Computed values

An In atom (bonded to 6 O; 3.37 Å from the defect) at an O vacancy holding one H (charge +1; as H on metal; the missing O was bonded to 4 In; nearest metals In at 2.1 Å, In at 2.1 Å, In at 2.5 Å, In at 2.9 Å and Zn at 3.7 Å) in amorphous indium gallium zinc oxide with an atomic ratio of In:Ga:Zn = 10:1:1 was studied in r²SCAN (remark: not checked against measurements; a learned potential made the glass; without the cell's charged background, about 0.2 eV higher per unit of positive charge; with the core hole its sign may differ), where its initial-state In 1s binding energy relative to the average for indium in the defect-free film equals -0.33 eV and its initial-state chemical shift of the In 1s XPS binding energy from the same atom's defect-free value equals 0.04 eV.
An In atom (bonded to 6 O; 2.93 Å from the defect) at an O vacancy holding two H (charge +2; as one H on metal and a hydroxyl; the missing O was bonded to 1 In and 2 Zn; nearest metals Zn at 1.7 Å, In at 2.1 Å, Zn at 2.5 Å, In at 3.4 Å and In at 3.5 Å) in amorphous In-Zn oxide (In:Zn = 2:1) was studied in r²SCAN (remark: not checked against measurements; a learned potential made the glass; without the cell's charged background, about 0.2 eV higher per unit of positive charge; with the core hole its sign may differ), where its initial-state In 1s binding energy relative to the average for indium in the defect-free film equals 0.48 eV and its initial-state chemical shift of the In 1s XPS binding energy from the same atom's defect-free value equals 0.31 eV.